Calculated properties

Q: What does PBEsol give for Mg2LaBiO6 [R-3]?
A: The CBM effective mass is 0.54 m_0.

Q: What does r2SCAN give for Li₂AcAlTe₂SeS [Cm]?
A: The CBM effective mass is 0.69 m_0.

Task: estimate the r2SCAN result for Cu₂CdI₄ [P-42m].
Answer: CBM effective mass 0.24 m_0

Task: estimate the r2SCAN result for Sr₆HfO₈ [Fm-3m].
Answer: CBM effective mass 0.50 m_0

Q: What does PBEsol give for Sr₆SnO₈ [Fm-3m]?
A: The CBM effective mass is 0.38 m_0.

Q: What does GLLB-SC give for Sn₂PtSe₆ [P-31m]?
A: The CBM effective mass is 0.50 m_0.

Q: What does r2SCAN give for Ag₂CdGeCl₆ [R3]?
A: The CBM effective mass is 0.85 m_0.

Q: What does r²SCAN+D3(BJ)-ATM give for K₂Ca₂BiAs [P4mm]?
A: The CBM effective mass is 0.23 m_0.